## wurtzite aluminum nitride, Ru_Al defect, charge -1, spin 1, about C3v symmetry, nucleus: N with 3 Al at 1.86 Å and 1 Ru at 2.13 Å, 2.13 Å from the atom with the most spin
PBEsol on HSE06 geometries results
remark: the ground state is unsure
¹⁴N Fermi contact hyperfine constant: -1.04 MHz
dipolar hyperfine coupling T of ¹⁴N (A∥ = A_iso + 2T): -0.54 MHz
¹⁴N quadrupole coupling constant e²qQ/h: 1.94 MHz
integrated spin magnetization in the atom's Voronoi volume: 0.022 electrons